Calculated properties

one H atom on free-standing monolayer h-BN with a single B vacancy whose 3 rim atoms are replaced by O (at the transition state for passing through) was studied in r²SCAN+rVV10 (remark: within the noise), where its harmonic wavenumber of the guest with the sheet held still (3rd highest mode) equals 154 cm-1.
Within r²SCAN+rVV10, one H2O molecule on free-standing monolayer h-BN with a triangular 16-atom hole (ten B and six N) whose 12 rim atoms are replaced by O (the relaxed defect's two sides differ, and one is called the upper, at the transition state for passing through) (remark: within the noise) is found to have a harmonic wavenumber of the guest with the sheet held still (8th highest mode) of 71 cm-1 and an imaginary wavenumber along the path with the sheet held still of 42 cm-1.
Within r²SCAN+rVV10, one Br guest atom on free-standing monolayer h-BN containing a four-atom pore (one N site and its three neighbours) whose 6 rim atoms each bear one H (at the transition state for passing through) (remark: within the noise) is found to have a harmonic wavenumber of the guest with the sheet held still (3rd highest mode, negative if imaginary) of -52 cm-1.
one He atom on free-standing monolayer 1H-MoS2 with a hole of one ring (three Mo and three S columns) (at the transition state for passing through) was studied in r²SCAN+rVV10, where its harmonic wavenumber of the guest with the sheet held still (highest mode) equals 166 cm-1, its harmonic wavenumber of the guest with the sheet held still (2nd highest mode) equals 130 cm-1 and its real wavenumber along the path with the sheet held still equals 115 cm-1.